Calculated properties

| Crystal | System | Functional | Remark | Result |
|---|---|---|---|---|
| PF adsorbed on Ni-terminated δ-Ni2Si(100) (axes b < a < c) | - | rev-vdW-DF2 | - | nearest surface Ni distance from adsorbate P 2.15 Å; nearest surface Si distance from adsorbate P 2.72 Å; F-P bond length of the adsorbed species 1.64 Å |
| adsorbed PCl$_{3}$ on clean NiAl(110) | molecular adsorbate, areal density 1.08 nm⁻² | rev-vdW-DF2 | at best metastable, as a reacted form is lower in r2SCAN+rVV10 | minimum P-Ni distance between adsorbate P and surface Ni 2.13 Å |